Computed values

Formula; Symmetry; Case; Theory; Calculated band gap [eV]
CuIn2AsSe2; I-4m2; (001) plane strained biaxially by -3%; PBEsol+SOC; 0.0